Simulation summary

Q: What does r2SCAN+rVV10 give for a Hf atom (in C5H7HfO2; bonded to 2 O and 5 C, and to O of the surface) of the adsorbed product of the step O-Hf(C5H5)(NMe2)(OH)* + H2O → O-Hf(C5H5)(OH)2* + HNMe2 (earlier: HfCp(NMe2)3 binds at O-H and loses NMe2 as HNMe2, then H2O replaces the grafted group's NMe2 with OH, releasing HNMe2) on α-cristobalite SiO2(101) with 4.9 single silanols per nm² (coverage 0.61 per nm²) (remark: the product may have lower forms)?
A: The smallest bonded Hf–O distance is 1.94 Å, the longest Hf-O bond distance is 1.98 Å, the smallest bonded Hf–C distance is 2.50 Å, the longest Hf-C bond distance is 2.52 Å, the d(Hf–O_surf) is 1.94 Å and the height above the topmost non-hydrogen atom of the adsorbate-free surface is 1.4 Å.

Task: estimate the r2SCAN with semicore states result for an O atom (bonded to 1 In, 1 Ga and 2 Zn at 1.92 to 2.14 Å) in low-density a-InGaZnO$_4$ model with ρ = 4.75 g·cm⁻³ (pristine structure from quench run 7) (remark: such values missed their lab check; a learned potential made the glass).
Answer: C_Q(¹⁷O) -2.19 MHz

Task: estimate the harmonic transition-state theory on rev-vdW-DF2 result for the surface reaction IrCl(ads) + H(ads) → Ir(ads) + HCl(ads) on Si-terminated IrSi(011) (b < a < c setting) (remark: this method missed its lab check on barriers; only an estimate, as no saddle converged).
Answer: common logarithm of the rate constant of the forward reaction in s⁻¹ per site, at 200 °C and unit coverages -4.2, common logarithm of the rate constant of the forward reaction in s⁻¹ per site, at 300 °C and unit coverages -1.2, common logarithm of the rate constant of the forward reaction in s⁻¹ per site, at 400 °C and unit coverages 0.8 and log10 k$_b$ (s⁻¹ per site, unit coverages) at 300 °C 10.6

Q: What does DFT-HSE06 give for interstitial Mo in monoclinic HfO2 (P21/c) (net spin 1 μB at charge -3 and 0 μB at charge -4) (remark: one charge is never the lowest (negative U); the host also self-traps holes; such values missed their lab check)?
A: The free-to-bound emission linewidth at 0 K (hole capture in charge state -4) is 0.40 eV.

Task: estimate the HSE06+D3(BJ)//r2SCAN+rVV10 result for the clean α-Al$_2$O$_3$(0001) surface with an adsorbed Mo_4 cluster (unreacted with the surface) (remark: the same calculation in r2SCAN+rVV10 missed its lab check; the program warned about an electronic state; the flat form isn't level).
Answer: energy of the heaped or upright form less the flat-lying form 0.20 eV

Q: What does DFT-PBEsol give for off-center substitutional Cl at the Al site in tetragonal Al$_2$Cu (I4/mcm) (remark: not checked against measurements)?
A: The relative formation energy of Cl (most stable site = 0) under extreme Cu-rich conditions, at which a native defect forms at no energy cost is 0.00 eV, the relative formation energy of Cl (most stable site = 0) under extreme Al-rich conditions, at which a native defect forms at no energy cost is 0.08 eV and the ΔE$_f$ relative to the most stable Cl site (midpoint chemical potentials) is 0.00 eV.

Q: What does HSE06 (partly with r2SCAN force constants) + T-matrix and Boltzmann transport give for the point defect C$_{P}$ in InP (q = -1, defect density 1×10²⁰ cm⁻³, RTA at 300 K, without phonon-carrier scattering) (remark: the same calculation in r2SCAN missed its lab check on dopants that give free carriers; the defect's scattering is probably a little low)?
A: The phonon frequency at 50% cumulative lattice thermal conductivity is 1.4 THz and the phonon MFP Λ at κ$_{cum}$/κ$_L$ = 50% is 740 nm.

Q: What does ωB97M-V//ωB97X-D3(BJ) give for gaseous HfF3(NH2) (name: amidotrifluorohafnium)?
A: The cation relaxation energy (E$_{relaxed}$ − E$_{neutral}$ geometry) is -0.64 eV.

Task: estimate the r2SCAN+rVV10 result for (cyclopentadienyl)tris(dimethylamido)hafnium adsorbed on clean W(110) (1.13 nm² supercell) (remark: crowded by its periodic images; the adsorbed molecule has a nearly broken bond).
Answer: change in surface dipole moment per simulation cell upon adsorption (positive when its positive end faces outward) 1.16 e Å, work function change upon adsorption -1.85 eV, zero-point vibrational energy correction to E$_{ads}$ -0.13 eV and harmonic adsorption entropy at 250 °C and 1 bar -264 J/(mol K)

Q: What does r2SCAN with semicore states give for an O atom (bonded to 3 Ga at 1.82 to 1.91 Å) in amorphous indium-gallium oxide (1:5 In:Ga) (pristine structure from quench run 2) (remark: such values missed their lab check; a learned potential made the glass)?
A: The C_Q(¹⁷O) is 6.62 MHz.

Q: What does harmonic transition-state theory on RPBE//rev-vdW-DF2 give for the reaction H2* → 2 H* on Co(0001) (remark: a stray imaginary mode, so a lower structure may lie near; it probably has a faster way to split; DFT didn't follow the whole path)?
A: The lg(k$_{fwd}$/s⁻¹) at 200 °C is 12.8, the lg(k$_{fwd}$/s⁻¹) at 300 °C is 13.1, the lg(k$_{fwd}$/s⁻¹) at 400 °C is 13.1, the log10 k$_b$ (s⁻¹ per site, unit coverages) at 300 °C is 7.2 and the log10 of the reaction probability per incident gas molecule at 300 °C is -1.3.

Q: What does optB88-vdW//r2SCAN+rVV10 give for the reaction Hf(NMe2)4 → Hf(NMe2)3* + NMe2* (Hf(NMe2)4 = tetrakis(dimethylamido)hafnium) at a full inhibitor layer of butanethiol (bound by BuSH → C4H9S* + ½ H2; 5.6 per nm²), less one molecule per cell, on clean Cu(110) (1.08 nm² supercell) (remark: not checked against measurements; a surface atom is drawn up, over an unknown barrier; from a constrained structure, not a true saddle; the inhibitors move aside, over an unknown barrier)?
A: The E$_{TS}$ relative to the separated reactants is 2.59 eV and the activation energy from the adsorbed state is 3.62 eV.